First-principles data

[r2SCAN+rVV10] TiSnF6 (P2/c): energy of exfoliation = 17.2 meV/Å^2, exfoliation energy E_exf = 49 meV atom⁻¹, monolayer E_vac − E_VBM = 7.79 eV
[r2SCAN+rVV10] trigonal CoPt2Te6 (P-31m, trigonal): energy of exfoliation = 35.5 meV/Å^2, exfoliation energy E_exf = 161 meV atom⁻¹, N(EF) of the monolayer = 0.24 per eV per atom, monolayer work function = 5.05 eV, out-of-plane distance between a layer's outermost nuclei = 2.88 Å